Task: estimate the AM05 result for a neutral O monovacancy in BaLaAl2O6 [Fm-3m] (40-atom host supercell).
Answer: N(E) within ~0.4 eV of EF 0.501 states/eV per atom

Task: estimate the HSE12s result for a neutral Mg monovacancy in MgAg3Ga3 [R-3] (28-atom host supercell).
Answer: N(E) within ~0.4 eV of EF 0.242 states/eV per atom

Task: estimate the DFT (PBEsol) result for Ni substituting for Pt (site 1 of 3) in Sr2Pt4Ga3As [C222] (1 in 12) (remark: doubtful: the cells may differ in a second way, such as a distortion that only some of them made, so their differences needn't come from the stated change).
Answer: N(E) within ~0.4 eV of EF 0.443 states/eV per atom

Task: estimate the HSE06 hybrid DFT result for In replacing Si (next to 8 Nb and 2 Si) in TaNb4Si3 [C2/c] (site fraction 1/12).
Answer: N(E) within ~0.4 eV of EF 0.425 states/eV per atom

Task: estimate the r2SCAN meta-GGA result for P substituting for S (site 2 of 4) in Hf4S4SeTe3 [P3m1] (1 in 12).
Answer: N(E) within ~0.4 eV of EF 0.220 states/eV per atom

Task: estimate the BEEF-vdW result for YAg9Bi2 [C2/m].
Answer: N(E) within ~0.4 eV of EF 0.433 states/eV per atom

Q: What does DFT (PBEsol) give for Mn replacing Co in L21 TaCo2Al (site fraction 1/16)?
A: The N(E) within ~0.4 eV of EF is 0.534 states/eV per atom, the spin polarization around the Fermi energy is 9.72 %, the total spin moment ms of the cell is 13.68 μ_B and the maximum local spin moment is 1.049 μ_B.

Task: estimate the r2SCAN+SOC result for a neutral Y-on-Al antisite (next to 10 Al) in YRuAl11 [P-1] (26-atom cell).
Answer: N(E) within ~0.4 eV of EF 0.401 states/eV per atom

Task: estimate the DFT (PBEsol) result for Nb4WC2N3 [P-6m2].
Answer: N(E) within ~0.4 eV of EF 0.335 states/eV per atom

Task: estimate the SOGGA result for a neutral Ta interstitial in TaNiTe2 [Pmna] (32-atom cell).
Answer: N(E) within ~0.4 eV of EF 0.479 states/eV per atom

Task: estimate the HSE06 hybrid DFT result for Fe8Ga [Immm].
Answer: N(E) within ~0.4 eV of EF 0.344 states/eV per atom, spin polarization around the Fermi energy -35.98 % and maximum local spin moment 2.915 μ_B

Q: What does MVS give for La5In3O [Fmmm] (remark: doubtful: the average over energy may be far from the value at the Fermi level itself, and can even change the other way)?
A: The N(E) within ~0.4 eV of EF is 0.707 states/eV per atom.

Task: estimate the HSE06 hybrid DFT result for Al4Hf2NbC6 [R-3m].
Answer: N(E) within ~0.4 eV of EF 0.139 states/eV per atom

Q: What does vdW-DF give for Ti replacing Zr in ZrNi2Si2 [I4/mmm] (site fraction 1/5)?
A: The N(E) within ~0.4 eV of EF is 0.639 states/eV per atom.

Q: What does DFT-LDA give for neutral antisite Sb on the Rh sublattice in VRhSb [F-43m] (24-atom host supercell)?
A: The N(E) within ~0.4 eV of EF is 1.048 states/eV per atom, the spin polarization around the Fermi energy is 65.31 %, the total spin moment ms of the cell is 12.57 μ_B and the maximum local spin moment is 1.838 μ_B.

Task: estimate the HISS result for Ga substituting for Ge in MgLu2Ge2 [P4/mbm] (1 in 12).
Answer: N(E) within ~0.4 eV of EF 0.225 states/eV per atom

Task: estimate the HSE06 hybrid DFT result for Sc8B15C [P-6m2].
Answer: N(E) within ~0.4 eV of EF 0.224 states/eV per atom

Q: What does r2SCAN meta-GGA give for a neutral Li monovacancy in full-Heusler LiRhGa2 (64-atom host supercell)?
A: The N(E) within ~0.4 eV of EF is 0.353 states/eV per atom.

Q: What does r2SCAN meta-GGA give for As replacing Co in full-Heusler Co2MnGa (site fraction 1/16)?
A: The N(E) within ~0.4 eV of EF is 0.623 states/eV per atom, the spin polarization around the Fermi energy is 2.66 %, the total spin moment ms of the cell is 39.85 μ_B and the maximum local spin moment is 3.206 μ_B.

Task: estimate the DFT (PBEsol) result for vanadium replacing Sc (site 1 of 2) in Sc3Te4 [Cmmm] (site fraction 1/12).
Answer: N(E) within ~0.4 eV of EF 0.391 states/eV per atom, spin polarization around the Fermi energy 11.49 %, total spin moment ms of the cell 2.506 μ_B and maximum local spin moment 2.310 μ_B

Task: estimate the r2SCAN meta-GGA result for a neutral Ag interstitial in Au2Ag [Cmcm] (36-atom host supercell) (remark: doubtful).
Answer: N(E) within ~0.4 eV of EF 0.254 states/eV per atom

Task: estimate the DFT (PBEsol) result for a neutral Rh interstitial in LaRh2CoGa4 [R-3m] (32-atom host supercell).
Answer: N(E) within ~0.4 eV of EF 0.519 states/eV per atom

Task: estimate the HSE06 hybrid DFT result for Li replacing Cu in γ-TiCu [P4/nmm] (Li doping level: 5%).
Answer: N(E) within ~0.4 eV of EF 0.438 states/eV per atom

Task: estimate the mBEEF result for Cr3Fe2Ir4 [Immm] (remark: not the ground state).
Answer: N(E) within ~0.4 eV of EF 0.989 states/eV per atom, spin polarization around the Fermi energy 9.24 % and maximum local spin moment 2.934 μ_B

Q: What does HISS give for La6Rh2CoAu [R3]?
A: The N(E) within ~0.4 eV of EF is 0.648 states/eV per atom.

Task: estimate the r2SCAN meta-GGA result for NbMoAlC [P6_3mc].
Answer: N(E) within ~0.4 eV of EF 0.433 states/eV per atom

Task: estimate the DFT-LDA result for Sr2Cu3O5 [Cmmm].
Answer: N(E) within ~0.4 eV of EF 0.294 states/eV per atom

Q: What does r2SCAN meta-GGA give for YPd4Sb2 [P4_2/mnm]?
A: The N(E) within ~0.4 eV of EF is 0.455 states/eV per atom.

Q: What does vdW-DF2 give for Ca4Ir [Pm-3m]?
A: The N(E) within ~0.4 eV of EF is 0.685 states/eV per atom.

Q: What does optB86b-vdW give for Ni5PdGe3 [Amm2]?
A: The N(E) within ~0.4 eV of EF is 0.423 states/eV per atom.

Q: What does HSE06 hybrid DFT give for a neutral Au vacancy (site 1 of 4) in Au7Sb3 [P-1] (30-atom cell)?
A: The N(E) within ~0.4 eV of EF is 0.326 states/eV per atom.

Task: estimate the r2SCAN meta-GGA result for Ba5Bi2P [P-1].
Answer: N(E) within ~0.4 eV of EF 0.565 states/eV per atom